We ran DFT (r2SCAN) on TiZn (space group P4/mmm) and found that its unscreened Drude ħω_p is 4.73 eV, its minimum unscreened plasma energy over polarizations is 3.76 eV, its ħω of the lowest plasmon is 15.06 eV, its solar-weighted absorptance of an optically thick sample is 44 %, its visible light transmission (VLT) through a 10 nm film is 26 % and its energy width ΔE of the hyperbolic window is 0.00 eV. We ran r2SCAN+rVV10 on K₄Se₈Sn₃ (space group Ccce) and found that its distance between the nearest tin and selenium atoms is 2.49 Å and its distance between the nearest potassium and selenium atoms is 3.30 Å.